We ran transition-state theory on HSE06-D3(BJ)//r2SCAN+rVV10 on the reaction HexSH → C6H13S* + H* (by S-H scission, opening one of the surface's Si-N bonds; HexSH = hexanethiol) on amorphous Si3N4 surface with 4.3 NH2 nm⁻² and 4.3 NH nm⁻² (supercell area 1.16 nm², p_gas = 10 Pa) (remark: r2SCAN+rVV10 missed its lab check on sticking probabilities; its edge-sharing tetrahedra may be unusually reactive; one patch of a glass that a learned potential made; the slab has a lower form; with estimated vibrations) and found that its log10 of the rate constant from the adsorbed state in s⁻¹ at 250 °C is 3.8.
We ran transition-state theory on ωB97M-V//r2SCAN+rVV10 on the reaction [C2H3O2]* + RuCp2 → C5H5* + [C2H3O2]Ru(C5H5) (RuCp2 = bis(cyclopentadienyl)ruthenium) at a full inhibitor layer of acetic acid (bound by AcOH + OH* → C2H3O2* + H2O; 0.7 per nm²) on methylated amorphous SiO2 (a model of SiOCH), with 2.8 Si-CH3 and 1.4 OH per nm² (1.45 nm² cell, gas at 10 Pa) (remark: not checked against measurements; a higher saddle may lie on the way; from a constrained structure, not a true saddle; one patch of a glass that a learned potential made; the slab may have a lower form; with estimated vibrations) and found that its log10 of the rate constant from the adsorbed state in s⁻¹ at 250 °C is -23.7.
When the reaction MoF6 → MoF5* + F* at a full inhibitor layer of butylphosphonic acid (bound by BuPO3H2 + OH* → PC4H10O3* + H2O; 5.4 per nm²), less one molecule per cell, on amorphous Al2O3 with 7.2 OH per nm² (1.11 nm² cell, gas at 10 Pa) is calculated with transition-state theory on HSE06-D3(BJ)//r2SCAN+rVV10 (remark: not checked against measurements; a higher saddle may lie on the way; an unconfirmed saddle; one patch of a glass that a learned potential made; the reference layer relaxed to a lower form; the slab has a lower form; with estimated vibrations), the log10 of the rate constant from the adsorbed state in s⁻¹ at 400 °C is 0.2.
When the reaction EtSH → SEt* + H* (by S-H scission; EtSH = ethanethiol) on amorphous HfO2 surface with an OH density of 6.7 nm⁻² (supercell area 1.19 nm², p_gas = 10 Pa) is calculated with transition-state theory on optB88-vdW//r2SCAN+rVV10 (remark: r2SCAN+rVV10 missed its lab check on sticking probabilities; one patch of a glass that a learned potential made; other bonds change too; with estimated vibrations), the log10 of the rate constant from the adsorbed state in s⁻¹ at 250 °C is 8.6.
We ran transition-state theory on rev-vdW-DF2//r2SCAN+rVV10 on the reaction Ru(tmm)(CO)3 → C7H5O3Ru* + H* (by C-H scission; Ru(tmm)(CO)3 = tricarbonyl(trimethylenemethane)ruthenium) at a full inhibitor layer of methanesulfonic acid (bound by MeSO3H → CH3SO3* + ½ H2; 5.7 per nm²), less one molecule per cell, on bare Ru(0001) surface (supercell area 1.57 nm², p_gas = 10 Pa) (remark: not checked against measurements; the inhibitors move aside, over an unknown barrier; with estimated vibrations) and found that its log10 of the rate constant from the adsorbed state in s⁻¹ at 250 °C is -10.2.
When the reaction [S]* + TaCl5 → Cl* + [S]TaCl4* at a full inhibitor layer of butanethiol (bound by BuSH → C4H9* + S* + ½ H2; 2.7 per nm²) on bare W(110) (1.48 nm² cell, gas at 10 Pa) is calculated with transition-state theory on optB88-vdW//r2SCAN+rVV10 (remark: not checked against measurements; an unconfirmed saddle; with estimated vibrations), the log10 of the rate constant from the adsorbed state in s⁻¹ at 400 °C is 5.4.
When the reaction [C6H13S]* + HfCp(NMe2)3 → NMe2* + [C6H13S]Hf(C5H5)(NMe2)2 (HfCp(NMe2)3 = (cyclopentadienyl)tris(dimethylamido)hafnium) at a full inhibitor layer of hexanethiol (bound by HexSH → C6H13S* + ½ H2; 6.1 per nm²), less one molecule per cell, on bare Cu(111) surface (supercell area 1.48 nm², p_gas = 10 Pa) is calculated with transition-state theory on rev-vdW-DF2//r2SCAN+rVV10 (remark: not checked against measurements; a lower path may exist; a surface atom is drawn up, over an unknown barrier; an inhibitor lifts off the surface, over an unknown barrier; from a constrained structure, not a true saddle; with estimated vibrations), the log10 of the rate constant from the adsorbed state in s⁻¹ at 250 °C is -43.1.
When the reaction [C6H6N]* + WF6 → F* + [C6H6N]WF5 at a full inhibitor layer of aniline (bound by aniline → C6H6N* + ½ H2; 4.5 per nm²) on bare TiN(100) (1.78 nm² cell, gas at 10 Pa) is calculated with transition-state theory on optB88-vdW//r2SCAN+rVV10 (remark: not checked against measurements; from a constrained structure, not a true saddle; other bonds change too; the top may be a constrained point on the way into the layer; with estimated vibrations), the log10 of the rate constant from the adsorbed state in s⁻¹ at 400 °C is -1.4.
We ran transition-state theory on optB88-vdW//r2SCAN+rVV10 on the reaction aniline → C6H6N* + H* (by C-H scission, with the H going to the surface's O) on Mo(110), with half a layer of O in threefold hollows (2×1) (1.12 nm² cell, gas at 10 Pa) (remark: r2SCAN+rVV10 missed its lab check on sticking probabilities; with estimated vibrations) and found that its log10 of the rate constant from the adsorbed state in s⁻¹ at 250 °C is 2.5.